When BaCrSO in P21/m, no. 11 is calculated with PBEsol, the mean distance from the Cr site to its 2 nearest neighbours is 1.874 Å.